germanium(II) sulfide (R3m, #160), -1% (0001) biaxial strain by rev-vdW-DF2 -> lowest optical phonon at the zone centre (negative if imaginary) 131.2 cm⁻¹
AgCo2 (P-3m1) by GGA-PBE -> energy of formation 0.28 eV per atom
Y₃Sc₂Ga₃N₈ (Cm, #8) by GGA-PBEsol (remark: doubtful) -> hole mass (harmonic mean over directions) 1.525 m_e
Al8P3As5 (Pm), -3.6% uniaxial strain along [001], other dimensions held by GFN1-xTB (tight binding) -> energy relative to the unstrained cell 11.42 meV/atom, uniaxial stress, positive in tension -4.835 GPa
Cd₂Hg₂Cl₃I₅ (Pmm2, #25) by HSE06@PBE -> computed smallest direct gap 2.109 eV
Cd₂SeTe (P3m1, #156) by PBE0@PBE -> computed band gap 1.55 eV
niobium(IV) telluride, nanosheet by GGA-PBE -> work function 5.03 eV
K₄HgAs₂ (R3̄m, #166) by revPBE -> shear modulus (Hill average) 7.52 GPa, Young's modulus (Hill average) 19.79 GPa, elastic constant C11 30.59 GPa, elastic constant C12 12.45 GPa, elastic constant C13 8.61 GPa